Calculations on gaseous SiCl3(OPh) (name: trichloro(phenoxy)silane) with binary-encounter-Bethe (BEB) theory on G0W0 levels//ωB97X-D3(BJ) (remark: not checked against measurements) yield a total EI cross section (70 eV) of 27.2 Å², a total EI cross section (100 eV) of 26.4 Å², a total EI cross section (200 eV) of 20.8 Å², a total EI cross section (500 eV) of 12.1 Å² and a total EI cross section (1000 eV) of 7.32 Å². With binary-encounter-Bethe (BEB) theory on G0W0 levels//ωB97X-D3(BJ), we obtain for gaseous OsOCl2 (name: dichlorooxoosmium) (remark: not checked against measurements) a total EI cross section (70 eV) of 13.6 Å², a total EI cross section (100 eV) of 13.3 Å², a total EI cross section (200 eV) of 10.6 Å², a total EI cross section (500 eV) of 6.27 Å² and a total EI cross section (1000 eV) of 3.81 Å².